{"formula": "Mg3Sb2", "sg": "P-3m1", "case": "-0.75% biaxial strain in the (0001) plane", "xc": "r²SCAN", "elastic strain energy [meV atom⁻¹]": 1.064, "average in-plane normal stress (+ tensile, − compressive) [GPa]": -0.870}
{"formula": "Ti2CSn MAX phase", "case": "+2.25% shear, axes [11-20] and [1-100]", "xc": "GGA-PBE", "elastic strain energy [meV atom⁻¹]": 1.957, "shear stress [GPa]": 1.898}
{"formula": "w-BN", "case": "-1% (10-10) biaxial strain", "xc": "PET-OMAD-S (machine-learned potential)", "elastic strain energy [meV atom⁻¹]": 3.618, "average in-plane normal stress (+ tensile, − compressive) [GPa]": -10.15}
{"formula": "Ag3Cu3Sn2", "sg": "Pm, monoclinic", "case": "+1.6% strain along [001], no Poisson relaxation", "xc": "PET-OMat-S (machine-learned potential)", "elastic strain energy [meV atom⁻¹]": 1.402, "uniaxial stress (+ tensile, − compressive) [GPa]": 1.601}